rhodium tetrafluoride (Fdd2) | r²SCAN | magnetisation μ_0M: 0.19 T